1. monoclinic As2Te5 (C2/m, no. 12), n-type carriers: r2SCAN+SOC (remark: The undoped crystal's own electrons and holes change the coefficient by 10 μV/K or more up to 10²⁰ per cm³ at 300 K, up to 10²⁰ at 600 K and up to 10²⁰ at 900 K, and the second set's often at heavier doping and lower temperature too. Those values, of which some even have their sign reversed, hang on the overlap, and on giving electrons and holes the same relaxation time. r2SCAN can close a real gap. HSE06 gives these bands no gap) Seebeck coefficient at 300 K (doping 1e+18 per cm³) 13 μV/K, Seebeck coefficient at 300 K (doping 1e+19 per cm³) 4 μV/K, Seebeck coefficient at 300 K (doping 1e+20 per cm³) -66 μV/K, Seebeck coefficient at 300 K (doping 1e+21 per cm³) -29 μV/K
2. NaCl-type praseodymium monophosphide, valence-band holes: r2SCAN+SOC (remark: The undoped crystal's own electrons and holes change the coefficient by 10 μV/K or more up to 10²⁰ per cm³ at 300 K, up to 10²¹ at 600 K and up to 10²¹ at 900 K, and the second set's often at heavier doping and lower temperature too. Those values, of which some even have their sign reversed, hang on the overlap, and on giving electrons and holes the same relaxation time. r2SCAN can close a real gap. In the DFT code and without spin-orbit coupling, HSE06 gives these bands no gap) Seebeck coefficient at 300 K (doping 1e+18 per cm³) -4 μV/K, Seebeck coefficient at 300 K (doping 1e+19 per cm³) -4 μV/K, Seebeck coefficient at 300 K (doping 1e+20 per cm³) -1 μV/K, Seebeck coefficient at 300 K (doping 1e+21 per cm³) 25 μV/K
3. tetragonal BaAg2O4 (I4_1/a, no. 88), n-type carriers: r2SCAN+SOC (remark: The undoped crystal's own electrons and holes change the coefficient by 10 μV/K or more up to 10¹⁹ per cm³ at 900 K, and the second set's often at heavier doping and lower temperature too. Those values hang on the gap, and on giving electrons and holes the same relaxation time. r2SCAN usually makes a gap too narrow. HSE06 gives these bands a gap of 2.45 eV; The electrons are so heavy that they may hop rather than move in bands, which the calculation assumes) Seebeck coefficient at 300 K (doping 1e+18 per cm³) -773 μV/K, Seebeck coefficient at 300 K (doping 1e+19 per cm³) -575 μV/K, Seebeck coefficient at 300 K (doping 1e+20 per cm³) -377 μV/K, Seebeck coefficient at 300 K (doping 1e+21 per cm³) -189 μV/K
4. Na2TiF6 (P321), electrons: r2SCAN+SOC (remark: The electrons are so heavy that they may hop rather than move in bands, which the calculation assumes) Seebeck coefficient at 300 K (doping 1e+18 per cm³) -781 μV/K, Seebeck coefficient at 300 K (doping 1e+19 per cm³) -583 μV/K, Seebeck coefficient at 300 K (doping 1e+20 per cm³) -384 μV/K, Seebeck coefficient at 300 K (doping 1e+21 per cm³) -186 μV/K
5. monoclinic PbV2O6 (lead(II) metavanadate) (C2/m, no. 12), valence-band holes: r2SCAN+SOC Seebeck coefficient at 300 K (doping 1e+18 per cm³) 712 μV/K, Seebeck coefficient at 300 K (doping 1e+19 per cm³) 514 μV/K, Seebeck coefficient at 300 K (doping 1e+20 per cm³) 315 μV/K, Seebeck coefficient at 300 K (doping 1e+21 per cm³) 110 μV/K
6. trigonal MgBe2P2 (P-3m1, no. 164), n-type carriers: HSE06+SOC Seebeck coefficient at 300 K (doping 1e+18 per cm³) -404 μV/K, Seebeck coefficient at 300 K (doping 1e+19 per cm³) -213 μV/K, Seebeck coefficient at 300 K (doping 1e+20 per cm³) -69 μV/K
7. monoclinic Sn3F8 (tritin octafluoride) (P2_1/c, no. 14), valence-band holes: HSE06+SOC Seebeck coefficient at 300 K (doping 1e+18 per cm³) 684 μV/K, Seebeck coefficient at 300 K (doping 1e+19 per cm³) 486 μV/K, Seebeck coefficient at 300 K (doping 1e+20 per cm³) 290 μV/K, Seebeck coefficient at 300 K (doping 1e+21 per cm³) 106 μV/K
8. tetragonal VBO4 (I-4, no. 82), n-type carriers: HSE06+SOC Seebeck coefficient at 300 K (doping 1e+18 per cm³) -735 μV/K, Seebeck coefficient at 300 K (doping 1e+19 per cm³) -538 μV/K, Seebeck coefficient at 300 K (doping 1e+20 per cm³) -348 μV/K, Seebeck coefficient at 300 K (doping 1e+21 per cm³) -192 μV/K
9. Sr5CaO6 (C2/m), electrons: r2SCAN+SOC Seebeck coefficient at 300 K (doping 1e+18 per cm³) -520 μV/K, Seebeck coefficient at 300 K (doping 1e+19 per cm³) -323 μV/K, Seebeck coefficient at 300 K (doping 1e+20 per cm³) -143 μV/K, Seebeck coefficient at 300 K (doping 1e+21 per cm³) -36 μV/K
10. triclinic Pb2B2O5 (P1, no. 1), n-type carriers: r2SCAN+SOC Seebeck coefficient at 300 K (doping 1e+18 per cm³) -549 μV/K, Seebeck coefficient at 300 K (doping 1e+19 per cm³) -352 μV/K, Seebeck coefficient at 300 K (doping 1e+20 per cm³) -168 μV/K, Seebeck coefficient at 300 K (doping 1e+21 per cm³) -46 μV/K
11. orthorhombic In2S3 (diindium trisulfide) (Imm2, no. 44), n-type carriers: r2SCAN+SOC Seebeck coefficient at 300 K (doping 1e+18 per cm³) -298 μV/K, Seebeck coefficient at 300 K (doping 1e+19 per cm³) -124 μV/K, Seebeck coefficient at 300 K (doping 1e+20 per cm³) -34 μV/K
12. hexagonal ZnWN2 (P6_3mc, no. 186), n-type carriers: HSE06+SOC Seebeck coefficient at 300 K (doping 1e+18 per cm³) -496 μV/K, Seebeck coefficient at 300 K (doping 1e+19 per cm³) -303 μV/K, Seebeck coefficient at 300 K (doping 1e+20 per cm³) -141 μV/K, Seebeck coefficient at 300 K (doping 1e+21 per cm³) -47 μV/K
13. tetragonal SrBiS2F (P4/nmm, no. 129), n-type carriers: r2SCAN+SOC (remark: The undoped crystal's own electrons and holes change the coefficient by 10 μV/K or more up to 10¹⁸ per cm³ at 600 K and up to 10¹⁹ at 900 K, and the second set's often at heavier doping and lower temperature too. Those values hang on the gap, and on giving electrons and holes the same relaxation time. r2SCAN usually makes a gap too narrow. HSE06 gives these bands a gap of 0.70 eV) Seebeck coefficient at 300 K (doping 1e+18 per cm³) -473 μV/K, Seebeck coefficient at 300 K (doping 1e+19 per cm³) -275 μV/K, Seebeck coefficient at 300 K (doping 1e+20 per cm³) -91 μV/K, Seebeck coefficient at 300 K (doping 1e+21 per cm³) -18 μV/K
14. K3Na2LiTeO6 (Cc), electrons: r2SCAN+SOC Seebeck coefficient at 300 K (doping 1e+18 per cm³) -395 μV/K, Seebeck coefficient at 300 K (doping 1e+19 per cm³) -205 μV/K, Seebeck coefficient at 300 K (doping 1e+20 per cm³) -65 μV/K
15. tetragonal Ba8Bi4H2O (I4/mmm, no. 139), n-type carriers: r2SCAN+SOC (remark: The undoped crystal's own electrons and holes change the coefficient by 10 μV/K or more up to 10¹⁸ per cm³ at 600 K and up to 10¹⁹ at 900 K, and the second set's often at heavier doping and lower temperature too. Those values, of which some even have their sign reversed, hang on the gap, and on giving electrons and holes the same relaxation time. r2SCAN usually makes a gap too narrow. HSE06 gives these bands a gap of 0.47 eV) Seebeck coefficient at 300 K (doping 1e+18 per cm³) -338 μV/K, Seebeck coefficient at 300 K (doping 1e+19 per cm³) -166 μV/K, Seebeck coefficient at 300 K (doping 1e+20 per cm³) -86 μV/K, Seebeck coefficient at 300 K (doping 1e+21 per cm³) -42 μV/K
16. orthorhombic In2TiO5 (indium titanate) (Pnma, no. 62), n-type carriers: HSE06+SOC Seebeck coefficient at 300 K (doping 1e+18 per cm³) -347 μV/K, Seebeck coefficient at 300 K (doping 1e+19 per cm³) -162 μV/K, Seebeck coefficient at 300 K (doping 1e+20 per cm³) -48 μV/K
17. tetragonal CdGeN2 (cadmium germanium nitride) (I-42d, no. 122), valence-band holes: HSE06+SOC Seebeck coefficient at 300 K (doping 1e+18 per cm³) 634 μV/K, Seebeck coefficient at 300 K (doping 1e+19 per cm³) 441 μV/K, Seebeck coefficient at 300 K (doping 1e+20 per cm³) 275 μV/K, Seebeck coefficient at 300 K (doping 1e+21 per cm³) 152 μV/K
18. triclinic LaCuW2O8 (P-1, no. 2), n-type carriers: r2SCAN+SOC Seebeck coefficient at 300 K (doping 1e+18 per cm³) -629 μV/K, Seebeck coefficient at 300 K (doping 1e+19 per cm³) -432 μV/K, Seebeck coefficient at 300 K (doping 1e+20 per cm³) -238 μV/K, Seebeck coefficient at 300 K (doping 1e+21 per cm³) -75 μV/K
19. orthorhombic LiAg3O2 (Ibam, no. 72), valence-band holes: HSE06+SOC Seebeck coefficient at 300 K (doping 1e+18 per cm³) 476 μV/K, Seebeck coefficient at 300 K (doping 1e+19 per cm³) 283 μV/K, Seebeck coefficient at 300 K (doping 1e+20 per cm³) 128 μV/K, Seebeck coefficient at 300 K (doping 1e+21 per cm³) 63 μV/K
20. tetragonal BiOSe (I4/mmm, no. 139), valence-band holes: r2SCAN+SOC (remark: The undoped crystal's own electrons and holes change the coefficient by 10 μV/K or more up to 10¹⁹ per cm³ at 600 K and up to 10²⁰ at 900 K, and the second set's often at heavier doping and lower temperature too. Those values, of which some even have their sign reversed, hang on the gap, and on giving electrons and holes the same relaxation time. r2SCAN usually makes a gap too narrow. HSE06 gives these bands a gap of 0.86 eV) Seebeck coefficient at 300 K (doping 1e+18 per cm³) 674 μV/K, Seebeck coefficient at 300 K (doping 1e+19 per cm³) 476 μV/K, Seebeck coefficient at 300 K (doping 1e+20 per cm³) 282 μV/K, Seebeck coefficient at 300 K (doping 1e+21 per cm³) 105 μV/K
21. Zn4BeS5 (I-4m2), electrons: HSE06+SOC Seebeck coefficient at 300 K (doping 1e+18 per cm³) -309 μV/K, Seebeck coefficient at 300 K (doping 1e+19 per cm³) -132 μV/K, Seebeck coefficient at 300 K (doping 1e+20 per cm³) -38 μV/K
22. orthorhombic BaCu2SiS4 (I222, no. 23), n-type carriers: HSE06+SOC Seebeck coefficient at 300 K (doping 1e+18 per cm³) -390 μV/K, Seebeck coefficient at 300 K (doping 1e+19 per cm³) -201 μV/K, Seebeck coefficient at 300 K (doping 1e+20 per cm³) -63 μV/K
23. HfCuSiAs (P4/nmm), electrons: r2SCAN+SOC (remark: The undoped crystal's own electrons and holes change the coefficient by 10 μV/K or more up to 10²¹ per cm³ at 300 K, up to 10²¹ at 600 K and up to 10²¹ at 900 K, and the second set's often at heavier doping and lower temperature too. Those values hang on the overlap, and on giving electrons and holes the same relaxation time. r2SCAN can close a real gap) Seebeck coefficient at 300 K (doping 1e+18 per cm³) -6 μV/K, Seebeck coefficient at 300 K (doping 1e+19 per cm³) -6 μV/K, Seebeck coefficient at 300 K (doping 1e+20 per cm³) -6 μV/K, Seebeck coefficient at 300 K (doping 1e+21 per cm³) -4 μV/K
24. trigonal PbAs2O6 (P-31m, no. 162), n-type carriers: HSE06+SOC Seebeck coefficient at 300 K (doping 1e+18 per cm³) -366 μV/K, Seebeck coefficient at 300 K (doping 1e+19 per cm³) -179 μV/K, Seebeck coefficient at 300 K (doping 1e+20 per cm³) -53 μV/K